Computed values

crystal; system; functional; remark; result
aqueous MoO2(OH)-OMoO2OH + NH3 reaction (Mo–O cleavage, MoO3 cluster model); 3 further explicit waters, etchant at 1 mol/L, a path on which the metal first binds the new group; r²SCAN-D4/SMD//B3LYP-D4; "this method missed its lab check; the vibrations don't confirm a saddle; includes the metal's uptake of water; the metal may hold too few waters; forms with a further bridge, which can be much lower, were left out"; free energy of the second transition state (Mo–O bond breaking) relative to the isolated reactants at 25 °C -2.7 kJ/mol
breaking of the silicon-silicon bond in SiH2(OH)-SiH(SiH3)2 (a molecular model of silicon) by the F⁻ ion in water; 3 further explicit waters, etchant at 1 mol/L, associative path; PBE0-D3(BJ)/SMD//B3LYP-D4; "this method missed its lab check; in ωB97M-V/SMD it lies below a neighboring minimum, so is no barrier from that side"; ΔG(TS2, Si–Si cleavage) vs. separated reactants at 25 °C 36.4 kJ/mol